{"formula": "HfRuZn4", "sg": "F-43m", "xc": "r2SCAN", "bulk over shear modulus": 1.65, "longitudinal sound speed [km/s]": 5.25, "transverse sound speed [km/s]": 3.04, "mean sound speed [km/s]": 3.37, "Debye temperature [K]": 415, "minimum lattice thermal conductivity [W/(m K)]": 1.1}
{"formula": "Hf2Ni2Zn3", "sg": "#12", "xc": "r2SCAN", "elastic constant (C46) [GPa]": -7.3}
{"formula": "Ba4SrAu2", "sg": "#46", "xc": "r2SCAN", "volume [Å³/atom]": 48.7}
{"formula": "C3H5LiO2", "sg": "#14", "xc": "r2SCAN+rVV10", "shear modulus [GPa]": 7.5, "Young's modulus [GPa]": 19.2, "Poisson ratio": 0.27, "density [g/cm³]": 1.36, "hydrostatic bulk modulus [GPa]": 13.5, "universal anisotropy index": 0.94}